Calculated properties

## Sr3HfTi2O9 in P4/mmm
PBE+U results
calculated lowest direct bandgap: 2.572 eV

## Zr5Al2C3 in R-3m, +1% biaxial strain in the (0001) plane
DFT (PBEsol) results
average volume per atom: 16 Å³/atom

## ordered Cd0.25Zn0.75S0.75Se0.25 in R3m, -1% uniaxial strain along [0001]
DFT (PBEsol) results
remark: without LO-TO splitting
highest optical phonon frequency at Γ: 308 1/cm

## 2H-Si0.5Ge0.5, -2% uniaxial strain along [1-100]
DFT (PBE) results
calculated band gap: 0.2 eV
experiment: Si0.5Ge0.5 (alloy, amorphous): optical gap = 1.45 eV (film, hydrogenated a-Si,Ge:H, about 50 at.% Ge, glow discharge, Tauc plot)

## Sn in P6_3/mmc
RPBE results
density of states at the Fermi level: 0.029 states/eV per atom

## La2FeAlO6 in R-3, -0.8% biaxial strain in the (0001) plane
DFT (PBE) results
calculated band gap: 0.2 eV

## ordered GaTe0.25S0.25Se0.5, sheet
HSE06@PBE results
remark: doubtful
electron affinity (EA): 3.7 eV

## TaSbSe5 in Cmcm
DFT (PBE) results
average volume per atom: 48 Å³/atom

## FeMnSbO6 in P4_2nm
PBE+U results
calculated gap between occupied and unoccupied bands at the sampled k-points (may overestimate the band gap, reported as 0 below 0.1 eV): 0.66 eV

## L12 Fe3Ni
DFT (PBEsol) results
net spin moment: 1.9 μB/atom

## CsSr2AsCl2 in P-6m2
MACE-MPA-0 (machine-learned potential) results
polycrystalline shear modulus in the Voigt-Reuss-Hill approximation: 9.95 GPa
Young's modulus (Voigt–Reuss–Hill average): 25.33 GPa
second-order elastic constant C11: 39.70 GPa
second-order elastic constant C12: 18.82 GPa
second-order elastic constant C13: 6.40 GPa
second-order elastic constant C33: 30.11 GPa

## Ti2NbVS8 in Pmmm
DFT (PBEsol) results
ΔH_f: -1.1 eV/atom